low-density SiO2 glass, one CH4 molecule, at one cell's bottleneck, in a ring of 8 Si and 8 O atoms, centred 2.62 Å from the nearest atom of the undisturbed glass, closest contact H to O 2.31 Å, at the transition state
functional: r²SCAN+rVV10
remark: the glass is a bond-switching model
highest harmonic eigenfrequency of the guest with the glass immobilised: 3250 cm^-1
2nd highest harmonic vibrational wavenumber of the guest in the rigid glass: 3170 cm^-1
3rd highest harmonic frequency from the guest-only partial Hessian: 3130 cm^-1
4th largest harmonic wavenumber of the guest species with the host immobilized: 3030 cm^-1
5th largest harmonic wavenumber of the guest species with the host immobilized: 1540 cm^-1
6th largest harmonic wavenumber of the guest species with the host immobilized: 1540 cm^-1

porous organosilicate glass (SiCOH) with two methyl groups to three Si (modelled as Si27C18O45H54), one HF molecule, at one cell's lowest site, centred 2.65 Å from the nearest atom of the undisturbed glass, closest contact H to O 1.66 Å, at rest
functional: r²SCAN+rVV10
remark: the glass is a bond-switching model
highest harmonic eigenfrequency of the guest with the glass immobilised: 3500 cm^-1
2nd highest harmonic vibrational wavenumber of the guest in the rigid glass: 780 cm^-1
3rd highest harmonic frequency from the guest-only partial Hessian: 700 cm^-1
4th largest harmonic wavenumber of the guest species with the host immobilized: 180 cm^-1
5th largest harmonic wavenumber of the guest species with the host immobilized: 50 cm^-1
6th largest harmonic wavenumber of the guest species with the host immobilized: 30 cm^-1